{"compound": "ThTaN3", "space_group": "R3c", "method": "HSE06", "theoretical least direct gap [eV]": 3.05}
{"compound": "Bi2Ba4O", "space_group": "I-42d", "method": "HSE06", "theoretical least direct gap [eV]": 0.34}
{"compound": "Na2Ge3P3", "space_group": "C2/m", "method": "HSE06", "theoretical least direct gap [eV]": 2.07}
{"compound": "Cd4SiS6", "space_group": "Cc", "method": "r2SCANh", "theoretical least direct gap [eV]": 2.60, "density [g/cm³]": 4.34, "energy above competing phases [meV/atom]": -6, "measured": "band gap 2.75 eV (monoclinic), density 4.41 g/cm³ (monoclinic, direct density measurement)"}
{"compound": "lithium cadmium borate (LiCdBO3)", "space_group": "P-6", "method": "HSE06", "theoretical least direct gap [eV]": 4.20}
{"compound": "CaPtO3", "space_group": "R-3", "method": "vdW-DF3-opt2", "theoretical least direct gap [eV]": 1.72}
{"compound": "SiAsH", "space_group": "P3m1", "method": "r2SCAN+rVV10", "theoretical least direct gap [eV]": 3.27}
{"compound": "Ba(OH)Br·2H2O", "space_group": "P4/nmm", "method": "r2SCAN+rVV10", "theoretical least direct gap [eV]": 5.42}
{"compound": "NaTlO2", "space_group": "R-3m", "method": "HSE06", "theoretical least direct gap [eV]": 1.95}
{"compound": "CsLaO2", "space_group": "P63/mmc", "method": "HSE06", "theoretical least direct gap [eV]": 4.33}
{"compound": "Cs3TlF6", "space_group": "I4/mmm", "method": "HSE06", "theoretical least direct gap [eV]": 5.92}
{"compound": "ScIO5", "space_group": "P-1", "method": "HSE06", "theoretical least direct gap [eV]": 3.65}
{"compound": "BaSr3Mn4O12", "space_group": "P-6m2", "method": "r2SCAN+U", "theoretical least direct gap [eV]": 2.31}
{"compound": "SnSrF6", "space_group": "R-3", "method": "HSE06", "theoretical least direct gap [eV]": 8.12}
{"compound": "Rb2Mn8Se9", "space_group": "C2/m", "method": "PBE", "theoretical least direct gap [eV]": 0.86}
{"compound": "CoRbF4", "space_group": "C2/c", "method": "r2SCAN+U", "theoretical least direct gap [eV]": 2.64}
{"compound": "LaNCl", "space_group": "C2/m", "method": "r2SCAN+rVV10", "theoretical least direct gap [eV]": 0.71}
{"compound": "MgRbP", "space_group": "P4/nmm", "method": "HSE06", "theoretical least direct gap [eV]": 2.47}
{"compound": "KSi3AsSe5", "space_group": "P1", "method": "HSE06", "theoretical least direct gap [eV]": 2.56}
{"compound": "HgMg2F6", "space_group": "Pnma", "method": "HSE06", "theoretical least direct gap [eV]": 5.32}
{"compound": "ordered CsSr0.5Ca0.5Br3", "space_group": "I4/m", "method": "HSE06", "theoretical least direct gap [eV]": 5.79}
{"compound": "MnRb2Se2", "space_group": "Ibam", "method": "HSE06", "theoretical least direct gap [eV]": 3.20}
{"compound": "Na2CsBO3", "space_group": "Pmmn", "method": "HSE06", "theoretical least direct gap [eV]": 5.40}
{"compound": "NH2Cl", "space_group": "Cmc21", "method": "r2SCAN+D4", "theoretical least direct gap [eV]": 4.09}